Simulation summary

SnO2 (P42/mnm), rutile-type structure, in tension along [110], other stresses relaxed by r²SCAN (remark: not checked against measurements; approximate; only a few wavevectors were tested) -> true stress at the onset of the first instability (soft phonon mode) 21.9 GPa, relative elongation ΔL/L_0 at the first loss of stability 8.5 %
MgF2 (P42/mnm), rutile-type structure, in tension along [110], other stresses relaxed by r²SCAN (remark: not checked against measurements; approximate; only a few wavevectors were tested) -> true stress at the onset of the first instability (soft phonon mode) 13.3 GPa, relative elongation ΔL/L_0 at the first loss of stability 9.5 %